PBEsol ΔSCF on r2SCAN+rVV10 geometries gives an O atom (in O3; bonded to O, and to C of the surface) of reacted O3 (turned into CH3O3 (with CH3 from the slab, on Si)) on α-cristobalite SiO2(101) with 4.9 Si-CH3 per nm² (coverage 0.61 per nm²) (remark: not checked against measurements; other products may be lower; less sure, as electrons probably drifted into a level that the hole pulls down) a core-level O 1s binding-energy shift (relative to O bonded to O in gaseous O3) of -2.74 eV.
transition-state theory on rev-vdW-DF2//r2SCAN+rVV10 gives the reaction Ge2H6(g) → GeH3* + GeH3* (dissociative adsorption; the two halves go to facing atoms of two dimer rows) at whichever two nearby dimer atoms give the lowest path (bare Si and bare Si) on clean Si(001)-2×1, strained by −1.5% in its plane (2.29 nm² cell) (remark: r2SCAN+rVV10 missed its lab check on barriers; a state with two lone dangling bonds may have a lower, spin-polarized form) a log10 of the rate constant of crossing the barrier in s⁻¹ (from the adsorbed state, 800 °C) of 9.8 and a log10 of the rate constant of crossing the barrier in s⁻¹ (from the adsorbed state, 1000 °C) of 10.2.
r²SCAN gives an O atom (bonded to 2 In, 1 Ga and 1 Zn; to 1 In, 1 Ga and 1 Zn without the defect; 2.42 Å from the defect) at an O vacancy holding two H (charge +2; as one H on metal and a hydroxyl; the missing O was bonded to 1 In, 2 Ga and 1 Zn; nearest metals Zn at 1.8 Å, In at 2.0 Å, Ga at 2.4 Å, Ga at 2.8 Å and Ga at 3.2 Å) in amorphous In-Ga-Zn oxide (In:Ga:Zn = 1:2:1) (remark: not checked against measurements; a learned potential made the glass; includes a lasting rearrangement of the glass; without the cell's charged background, about 0.2 eV higher per unit of positive charge; with the core hole its sign may differ) an initial-state O 1s binding-energy shift (relative to its element's mean in the defect-free film) of -0.31 eV and an initial-state O 1s binding-energy shift (relative to the same atom without the defect) of 0.25 eV.
HSE06 gives a Te atom occupying a C lattice site in 4H-SiC (P6_3mc) (4H polytype, quasi-cubic (k) C site, neutral) (remark: from a small supercell, whose images affect the defect strongly) a distance from Te to Si (the 2 nearest Si) of 2.33 Å, a stretching force constant between Te and Si (the 2 nearest Si) of 15.5 eV/Å², a distance from Te to Si (the 3rd nearest Si) of 2.35 Å, a stretching force constant between Te and Si (the 3rd nearest Si) of 14.1 eV/Å², a distance from Te to Si (the 4th nearest Si) of 2.48 Å and a stretching force constant between Te and Si (the 4th nearest Si) of 7.4 eV/Å².
r²SCAN gives an O atom (bonded to 3 In and 1 Zn; 2.61 Å from the defect) at an O vacancy holding two H (charge 0; as two H on metals; the missing O was bonded to 2 In, 1 Ga and 1 Zn; nearest metals Ga at 2.1 Å, In at 2.2 Å, Zn at 2.3 Å, In at 2.5 Å and Zn at 3.2 Å) in amorphous InGaZnO4 (remark: such values missed their lab check; a learned potential made the glass; the sign means little, as η is near 1) a quadrupole coupling C_Q of ¹⁷O of 1.28 MHz and a field-gradient asymmetry η of 0.92.
detailed balance with unit sticking on r2SCAN+rVV10//rev-vdW-DF2 predicts that cyclo-CH(CH2CH3)CH2CH2CH2CH2/CoSi2(110) (Co/Si termination) (remark: the same calculation in rev-vdW-DF2 missed its lab check on binding energies) has a log10 of the desorption rate constant in s⁻¹ (200 °C) of 9.2, a log10 of the desorption rate constant in s⁻¹ (300 °C) of 10.5 and a log10 of the desorption rate constant in s⁻¹ (400 °C) of 11.5.
scalar-relativistic r2SCAN gives the Cr + W system (two neutral atoms in free space) (lowest electronic state found, the interaction energy over the bare nuclei's repulsion) (remark: not checked against measurements) a screening function (0.7 Å apart) of 0.0181, a screening function (0.8 Å apart) of 0.0115 and a screening function (0.9 Å apart) of 0.00737.
r2SCAN on r2SCAN+rVV10 geometries predicts that a freestanding HfO2 membrane with (001) faces and 6 cation layers, derived from the polar oIII polymorph (Pca2_1) (polar axis c, with 1 × (F⁻ added on the positive face and H⁺ added on the negative face) per 26 Å² cell) (remark: not checked against measurements) has a surface energy (mean of both faces, relative to the crystal and free HF at 0 K) of 1.28 J/m², an energy relative to the bulk monoclinic (P21/c) phase and free HF at 0 K of 410.5 meV per cation and an energy of the crystal that it was cut from relative to the bulk monoclinic (P21/c) phase of 61.7 meV per cation.